When As on Hf's site in monoclinic HfO2 (P21/c) (net spin 1 μB at charge -4 and 0 μB at charge -5) is calculated with DD-r²SCAN (remark: it has rearranged away from the named sites; one charge is never the lowest (negative U); such values missed their lab check), the emission width at 0 K (electron capture at charge -4) is 0.44 eV.

We ran HISS on arsenic replacing nitrogen in beta-Si3N4 (on N bonded to 3 Si at 1.74 Å on average, magnetization 1 μB per cell at charge +1 and 0 μB per cell at charge 0, not the lowest-energy form at charge +1) (remark: one charge is never the lowest (negative U); such values missed their lab check) and found that its emission width at 0 K (electron capture at charge +1) is 0.57 eV.

When interstitial iridium in wurtzite GaN (P63mc) (μ_tot(q = +2) = 1 μB, μ_tot(q = +1) = 0 μB) is calculated with hybrid DFT (HSE06) (remark: one charge is never the lowest (negative U); such values missed their lab check), the emission width at 0 K (electron capture at charge +2) is 0.43 eV.

When a native silicon interstitial neighboring substitutional tin in diamond cubic Si (Fd-3m) (μ_tot(q = +2) = 0 μB, μ_tot(q = +1) = 1 μB) is calculated with HISS (remark: one charge is never the lowest (negative U); such values missed their lab check), the emission width at 0 K (hole capture at charge +1) is 0.21 eV.

We ran DD-r²SCAN on a carbon vacancy neighboring boron replacing silicon in 4H-SiC (P63mc) (at the h site of C and the k site of Si, spin moment 1 μB in charge state 0 and 0 μB in charge state -1) (remark: such values missed their lab check) and found that its emission width at 0 K (hole capture at charge -1) is 0.40 eV.